First-principles data

HSE06 hybrid DFT predicts that ZnInAsSe (R3m, #160) has an average electron effective mass of 0.08 mₑ.